bixbyite In2O3 (Ia-3), As on O's site, charge +3, As relaxed off the site, like an interstitial beside a vacancy, no free-carrier scattering
functional: PBEsol (partly with r²SCAN force constants) + T-matrix and Boltzmann transport
remark: the same calculation in r2SCAN missed its lab check on dopants that give free carriers; the defect's scattering is probably a little low; rough, as it's largely extrapolated to long waves
lattice thermal conductivity at 300 K (1e21 defects/cm³): 3.12 W/(m K)

reaction of HOCl with GeH(GeH3)3 in water to give HCl and Ge(OH)(GeH3)3, solutes in molecular (undissociated) form, 1 M in pure water, implicit solvation only
functional: PBE0-D3(BJ)/SMD//B3LYP-D4
remark: checked against only a few measurements
Gibbs energy of reaction at 25 °C: -260.2 kJ/mol

interstitial O in amorphous In-Zn oxide (In:Zn = 1:3), at a site where it rests at charge 0 as a peroxide ion, with O bonded to Zn at 2.01 Å, Zn at 2.09 Å, In at 2.21 Å, and O bonded to Zn at 1.97 Å, In at 2.15 Å, Fermi level at the conduction band minimum, against ½O2
functional: DFT (r2SCAN)
remark: a learned potential made the glass; not checked against measurements, and a related check on crystals missed; a single hole may be bound too weakly; one site in one model
formation energy (charge -1): 0.43 eV

cubic Sc2O3 (Ia-3), Al on Sc's site next to N on O's site, charge +4, C1 symmetry, local vibrational mode: the highest of 6 found about its light atoms
functional: PBEsol at r²SCAN's lattice
remark: its lab check passed, but had no case like this
harmonic wavenumber: 1231 cm-1

zinc-blende boron phosphide, Mo replacing B, neutral charge state with 1 unpaired electron
functional: HSE06 (partly with r²SCAN force constants) + T-matrix and Boltzmann transport
remark: the same calculation in r2SCAN missed its lab check; leaves out scattering by the defect's spin or reorientation; rough, as its electronic state depends on the k-points; the force constants are rough
lattice thermal conductivity at 300 K (1e17 defects/cm³): 528 W/(m K)
lattice thermal conductivity at 300 K (1e18 defects/cm³): 485 W/(m K)
lattice thermal conductivity at 300 K (1e19 defects/cm³): 340 W/(m K)
lattice thermal conductivity at 300 K (1e20 defects/cm³): 139 W/(m K)

non-crystalline In-Zn oxide of metal composition In:Zn = 5:1, O atom (bonded to 2 In and 2 Zn; 2.65 Å from the defect) at two interstitial H from a split H2 (charge 0; as one H on metal and a hydroxyl; the metals nearest to either H are In at 1.8 Å, Zn at 2.3 Å, Zn at 2.4 Å, In at 2.8 Å and In at 2.8 Å)
functional: HSE06 on r²SCAN geometries
remark: such values missed their lab check; a learned potential made the glass
quadrupole coupling C_Q of ¹⁷O: -1.89 MHz

aluminum arsenide (No. 216), recoiling As atom, coordination 4 Al, 144-atom box, 0 K, recoil angle ≈3° to [111] and 68° to a PKA-to-neighbor bond vector, impact parameter b = 2.1 Å for Al 4.2 Å ahead
functional: r²SCAN molecular dynamics
remark: not checked against measurements; the damage lies in a narrow window, as a stronger kick left none; from the kinematics of one head-on collision with a free atom
minimum Xe ion energy to give the threshold recoil (for any lasting damage): 14.8 eV
minimum electron energy to give the threshold recoil (for any lasting damage): 349 keV

IrAl (Pm-3m), V migration by the vacancy mechanism, on Al's site, paired with a vacancy of Al
functional: DFT (r2SCAN)
remark: not checked against measurements; the ideal crystal is unstable in this method; activation energies built on it missed their lab check
migration barrier (in all three dimensions): 3.56 eV
top of the highest hop in which the guest moves (above the lowest guest-vacancy pair): 3.56 eV

amorphous In-Ga-Zn-O (In:Ga:Zn = 2:1:2), O atom (neighbours Ga at 1.82 Å (which has 4 O), Zn at 2.00 Å (4 O), In at 2.16 Å (5 O), In at 2.40 Å (6 O)), pristine, quenched model 7
functional: DFT (r2SCAN)
remark: not checked against measurements; a learned potential made the glass
initial-state O 1s binding-energy shift (relative to its element's mean in the defect-free film): 0.33 eV

the first transition state in the aqueous cleavage of the Ge-Si bond of Ge(OH)3-SiH3 (a cluster model of SiGe) by F⁻ with NH4⁺, 3 further explicit waters, etchant at 1 mol/L, its parts already together, associative path; at this point: Ge-F forms
functional: ωB97M-V/SMD//B3LYP-D4
Ge-Si Wiberg bond order (bond to the leaving group): 0.92
intrinsic atomic orbital charge on the central Ge: 1.33 e
intrinsic atomic orbital charge on the leaving Si: 0.43 e
Ge-F Wiberg bond order (forming bond): 0.12

bare (100) facet of CaO, reaction Ca* + Htfac(g) → Ca(tfac)* + H* (on O) (tfac = trifluoroacetylacetonate) at a top Ca atom (originally bonded to 5 O), 1.37 nm² slab cell
functional: RPBE//r²SCAN+rVV10
remark: not checked against measurements
reaction energy of the ligand's uptake: -1.15 eV

antipolar orthorhombic (Pbca) ZrO2 with Tb on 12.5% of the cation sites and compensating vacancies on 3.12% of the O sites, stress-free, one quasi-random Zr28Tb4O62 cell
functional: r²SCAN+rVV10
remark: not checked against measurements; 4f levels left out
calculated band gap (counting any defect levels): 4.10 eV

clean (001) face of TiSi2 in the C54 structure, Cl atom (in Cl3W; bonded to W) of reacted WCl6 (split into Cl3W (on Si and Ti) and 3 × Cl (on Ti)), surface coverage 0.64 nm⁻²
functional: RPBE ΔSCF on r²SCAN+rVV10 geometries
remark: its lab check passed, but had no case like this; the thin slab distorts; the surface is metastable, as it has a lower form; other products may be lower; a charge-transfer final state, so the main line may lie higher
core-level Cl 2p3/2 binding energy (from the Fermi level, calibrated to one measured line): 197.83 eV

the second transition state in the aqueous oxidation of the Ge-Si bond of Ge(SiH3)(OH)F-SiH3 (a cluster model of SiGe) by peracetic acid, 3 further explicit waters, etchant at 1 mol/L, multistep oxidation; at this point: Ge-O forms, Ge-Si breaks, O-O breaks and 2 H transfers
functional: ωB97M-V/SMD//B3LYP-D4
Ge-Si Wiberg bond order (bond to the leaving group): 0.68
intrinsic atomic orbital charge on the central Ge: 0.76 e
intrinsic atomic orbital charge on the leaving Si: 0.69 e
Ge-O Wiberg bond order (forming bond): 0.10

AlCTi2 (No. 194), cleavage on the (10-10) plane, MAX-phase structure, a corrugated cut whose sides interlock by 0.88 Å, with Al outermost on both sides
functional: r²SCAN+rVV10 on r²SCAN geometries
remark: not checked against measurements; r2SCAN probably overstates the clean faces' magnetism
relaxed work of separation (both faces together, in the 1×1 cell): 4.62 J/m²

C-site vacancy close to the SiO2/4H-SiC interface, model 3 with SiO2 on both polar faces, interface 2: SiO2 on the (000-1) C-polar face of 4H-SiC, site 3.2 Å into the 4H-SiC, 4 Si neighbours
functional: hybrid DFT (HSE06)
remark: one site in one model; a metastable level; a nearby site is lower; a lower state of another sort isn't counted; includes a wider rearrangement of the stack; involves a charge that breaks a bond of the interface's own; this method missed its lab check
transition level above valence band of 4H-SiC (+1/0): 1.07 eV
transition level below conduction band of 4H-SiC (+1/0): 2.06 eV
transition level above valence band of amorphous SiO2 (+1/0): 3.76 eV
transition level below conduction band of amorphous SiO2 (+1/0): 3.72 eV

reaction of [Ti(H2O)6]³⁺ with NH2OH in water to yield [Ti(NH2OH)(H2O)5]³⁺ and H2O, ligand, in any protonation state: hydroxylamine
functional: PBE0-D3(BJ)/SMD//B3LYP-D4 with no outer waters
remark: the same calculation in ωB97M-V/SMD missed its lab check; the method's mean absolute error on like measurements is 10.0 log units
log10 of the binding constant at 25 °C: 7.4

acid hydrolysis of the Ge-Ge bond of GeH(GeH3)2-GeH3 with H3O⁺ in aqueous solution (germanium cluster model), microsolvated by 3 additional H2O, c(etchant) = 1 mol/L, dissociative path
functional: PBE0-D3(BJ)/SMD//B3LYP-D4
remark: this method missed its lab check; the change with temperature is unreliable; ωB97M-V's barriers for Ge and SiGe are far above those from measured etch rates
log10 of the Eyring rate per bond in s⁻¹ (80 °C, 1 mol/L of etchant): -16.3
log10 of the Eyring rate per bond in s⁻¹ (160 °C, 1 mol/L of etchant): -12.5

molybdenum (No. 229), ordered alloy with Zr on 1 of 16 Mo sites, neutral Mo15Zr supercell, space group Pm-3m, uniaxial tension along [100], transverse stresses relaxed
functional: DFT (PBEsol)
true tensile stress (at 1% tensile strain): 3.60 GPa
true tensile stress (at 2.5% tensile strain): 8.65 GPa
true tensile stress (at 5% tensile strain): 16.2 GPa
true tensile stress (at 7.5% tensile strain): 22.4 GPa
true tensile stress (at 10% tensile strain): 26.6 GPa
true tensile stress (at 11.2% tensile strain): 27.5 GPa

MFM capacitor at 0 V (ferroelectric: Pca21 Hf0.5Zr0.5O2 (111), both electrodes: Pt (111)), 6 cation planes thick, ordered alloy, fcc Pt strained to fit the film, abrupt single-domain model, polarization counted from cubic fluorite, with 1/2 O added for each outermost cation at its top interface
functional: TASK on r²SCAN+rVV10 geometries
remark: not checked against measurements; an electrode reconstructed; such voltages were far off in lab checks, mostly with the wrong sign
built-in voltage (top electron barrier minus bottom, at zero displacement field): 0.93 V

N-decorated O vacancy near the interface of amorphous Al2O3 on amorphous In3GaZn2O8, in the amorphous In3GaZn2O8, 2.6 Å away from interface 1
functional: HISS
remark: one site in one model; the defect moves or rebonds away from this site; a lower structure may be missing; includes a wider rearrangement of the stack; an unsure charge correction; not checked against measurements
passivation reaction energy (negative if exothermic) exchanging atoms with N2 molecules (Fermi level at mid-gap of amorphous In3GaZn2O8): -0.17 eV
passivation reaction energy (negative if exothermic) from NH3, releasing 3/2 H2 (Fermi level at mid-gap of amorphous In3GaZn2O8): 1.06 eV

a free-standing (010) film of 6 cation layers cut from polar orthorhombic (Pca21) ZrO2, polar axis c, with 1 HF taken up on each face per 27 Å² cell
functional: LDA on r²SCAN+rVV10 geometries
remark: not checked against measurements; the bare film is only metastable
energy change from the bare film (per HF taken up, negative if favorable): -2.489 eV

Bi-for-W substitution in amorphous WSi2, averaged over sites
functional: RPBE on r²SCAN geometries
remark: not checked against measurements; a learned potential made the glass
substitution energy (against bulk Bi and bulk W): 3.64 eV

single Al adatom on Si(100)-(2×1), with one OH and one H on each dimer, and every OH on the same side of the row
functional: rev-vdW-DF2
remark: the same calculation in r2SCAN+rVV10 missed its lab check on barriers; the adatom is only metastable, as it can react with the surface
hopping diffusion barrier in the easiest direction: 0.560 eV
hopping diffusion barrier in the second easiest direction: 0.799 eV

titanium (No. 194), dissolved Na
functional: RPBE on r²SCAN geometries
remark: the same calculation in r2SCAN missed its lab check on differences between solutes; this route is in doubt
equilibrium activation energy of diffusion by vacancies, from its most stable site: 2.45 eV

elementary step Al(Me-amd)(CH3)2* → Al(CH3)2* + Me-amd* on the Co(0001) surface, Me-amd: N,N'-dimethylacetamidinate
functional: harmonic transition-state theory on r²SCAN+rVV10//rev-vdW-DF2
remark: the same calculation in rev-vdW-DF2 missed its lab check on barriers
log10 of the forward rate constant in s⁻¹ (200 °C): 10.5
log10 of the forward rate constant in s⁻¹ (300 °C): 11.0
log10 of the forward rate constant in s⁻¹ (400 °C): 11.3
log10 of the backward rate constant in s⁻¹ (300 °C, per site at unit coverages): 11.3
log10 of the reaction probability per collision from the gas (300 °C): 0.0

monoclinic HfO2 (P21/c), N on O's site next to N on O's site, on the O site with 3 Hf neighbours at a mean 2.08 Å and the O site with 3 Hf neighbours at a mean 2.08 Å, net spin 1 μB at charge +3 and 2 μB at charge +2, in a metastable form at charge +2
functional: HISS
remark: it has rearranged away from the named sites; such values missed their lab check
emission width at 0 K (electron capture at charge +3): 0.56 eV

bare θ-TaN(0001), ending in Ta, ordered monolayer of the phosphonic acid C4H11O3P (R-PO(OH)2 → RPO3H* + ½ H2, R = butyl), 3.84 molecules per nm², 2 per cell
functional: BEEF-vdW on rev-vdW-DF2 geometries
remark: not checked against measurements; the uncoated surface has a lower, rebuilt form; a head's P has sunk onto the metal, so it's no plain phosphonate; a proton has passed between the heads, so the equation gives their average form
reaction energy per molecule (from the uncoated surface and the gas, negative if favourable): -2.90 eV

a single Cu adatom on Pt(111) with a quarter monolayer of O
functional: DFT (PBEsol)
remark: the same calculation in r2SCAN+rVV10 missed its lab check on metal adatoms; the added element's arrangement is assumed
adsorption energy from the free atom (negative if bound): -3.082 eV

titanium silicon carbide (No. 194), interstitial vanadium
functional: optB86b-vdW on r²SCAN geometries
remark: not checked against measurements
solution energy (against bulk V): 2.12 eV

S substituted for Mo at the coincidence interface of tetragonal MoSi2(110) and the TiN(001) surface, 1.06 nm² of interface per solute atom, surface cell ratio 6:12, relative rotation 1.7°, residual TiN strain 2.7% / -3.8%
functional: RPBE
remark: the same calculation in r2SCAN missed its lab check; an idealized interface, with no sites tried inside the TiN
Rice-Wang change in the work of separation per solute atom (negative if embrittling) (solute on the TiN fracture surface): -1.04 eV

aqueous conversion of [Ni(C5H7O2)2(H2O)2] (octahedral, triplet, ligand bound by 4 carbonyl O) to [Ni(C5H7O2)2(H2O)] (square pyramidal, triplet, ligand bound by 4 carbonyl O), balanced by liquid water; ligand, in any protonation state: acetylacetonate
functional: ωB97M-V/SMD//B3LYP-D4 with no outer waters
remark: not checked against measurements
standard Gibbs energy change at 25 °C: 17.8 kJ/mol